First-principles data

B20 nickel monosilicide, nickel-site rhodium, 1 of 16 replaced
functional: LDA
remark: doubtful: it includes the strain energy of another functional's geometry
ΔE_sub: -0.69 eV

YPd2Si2, (100) film, about 8 Å thick
functional: v2-sregTM
workfunction: 4.37 eV

Hf2N2Se in Immm, (100) surface, 12.4 Å film
functional: GGA-PBEsol
conduction band minimum below the vacuum level: 3.38 eV

Al3LaO6(001) surface in C2/c, slab thickness = 5.4 Å
functional: GGA-PBEsol
surface energy σ: 1.19 J m⁻²

GaTi4S8 in F-43m, sulfur-site bromine (3-fold site), x_Br = 12.5%
functional: AM05
electronic DOS in a window of about ±0.4 eV centered on the Fermi energy: 0.678 states/eV per atom

cerium(IV) orthosilicate(110) surface in I41/amd, slab thickness = 4.9 Å
functional: HSEsol
ionisation energy: 8.39 eV

Zn2Pt9Nb in P4/mmm
functional: HSE
electronic DOS in a window of about ±0.4 eV centered on the Fermi energy: 0.479 states/eV per atom

TaSnSe4 in C2/m, sheet, 2 layers
functional: r²SCAN+D3(BJ)
energy of cleavage: 0.37 J m⁻²

Sn2Sc6N(111) surface in Fm-3m, slab thickness = 5.1 Å
functional: HSE12
workfunction: 4.10 eV

Cu3Ti2Si(10-10) surface in P63/mmc, slab thickness = 4.2 Å
functional: HSE
electronic DOS in a window of about ±0.2 eV centered on the Fermi energy: 0.358 states/eV per atom
near-EF spin polarization: 1.95 %

Sc5Sb4S in Immm
functional: GGA-PBEsol
average volume per atom: 23.0 A^3/atom

Ni4Ti3As4 in I-42m, arsenic-site germanium (site 2 of 2), 1 of 12 replaced
functional: GGA-PBEsol
ΔE_sub: 0.91 eV